First-principles data

[DFT (r2SCAN)] K5AuBi2 [R-3m], neutral K-on-Au antisite, 32-atom cell, from the pure elements: defect formation enthalpy ΔHf = 1.4 eV
[DFT (r2SCAN)] SiGe [Imm2], neutral Ge vacancy (next to 2 Ge and 2 Si), 32-atom cell, Ge-rich: defect formation enthalpy ΔHf = 3.1 eV
[GAM] Sb6S4Se2Te3, neutral S on the Se site (3-fold site) in a sheet, 30-atom host supercell, chemical potentials taken from the elemental phases (remark: doubtful: it includes the strain energy of another functional's geometry): defect formation enthalpy ΔHf = 0.0 eV
[r2SCAN+D3(BJ)] Al8P7As [Amm2], neutral P vacancy (site 2 of 5), 32-atom cell, from the pure elements: defect formation enthalpy ΔHf = 4.7 eV